At the DFT-r2SCAN level, LaCr4N4 [I4/m] shows a σ_abs/V for a small spherical nanoparticle in water at λ = 400–700 nm of 16 μm²/μm³ and a σ_abs/V for a small spherical nanoparticle in water at λ = 700–1350 nm of 4.7 μm²/μm³.
According to DFT-r2SCAN, Zr5AuZn4 [P4/mmm, #123] has a σ_abs/V for a small spherical nanoparticle in water at λ = 400–700 nm of 15 μm²/μm³ and a σ_abs/V for a small spherical nanoparticle in water at λ = 700–1350 nm of 5.1 μm²/μm³.
According to DFT-r2SCAN, TiCoIrGa [F-43m] has a σ_abs/V for a small spherical nanoparticle in water at λ = 400–700 nm of 6.5 μm²/μm³ and a σ_abs/V for a small spherical nanoparticle in water at λ = 700–1350 nm of 4.4 μm²/μm³.
At the DFT-r2SCAN level, MnCu4Ga [Cmmm] shows a σ_abs/V for a small spherical nanoparticle in water at λ = 400–700 nm of 20 μm²/μm³ and a σ_abs/V for a small spherical nanoparticle in water at λ = 700–1350 nm of 5.5 μm²/μm³.
At the DFT-r2SCAN level, La2Rh4GaSn3 [P-4m2, #115] shows a σ_abs/V for a small spherical nanoparticle in water at λ = 400–700 nm of 21 μm²/μm³ and a σ_abs/V for a small spherical nanoparticle in water at λ = 700–1350 nm of 7.4 μm²/μm³.
At the DFT-r2SCAN level, Zn2InGa3 [C2/m, #12] shows a σ_abs/V for a small spherical nanoparticle in water at λ = 400–700 nm of 7.0 μm²/μm³ and a σ_abs/V for a small spherical nanoparticle in water at λ = 700–1350 nm of 2.1 μm²/μm³.
At the DFT-r2SCAN level, Ta2Co [I4/mcm, #140] shows a σ_abs/V for a small spherical nanoparticle in water at λ = 400–700 nm of 11 μm²/μm³ and a σ_abs/V for a small spherical nanoparticle in water at λ = 700–1350 nm of 3.6 μm²/μm³.
According to DFT-r2SCAN, Au5Si2Bi2 [P-1] has a σ_abs/V for a small spherical nanoparticle in water at λ = 400–700 nm of 14 μm²/μm³ and a σ_abs/V for a small spherical nanoparticle in water at λ = 700–1350 nm of 3.7 μm²/μm³.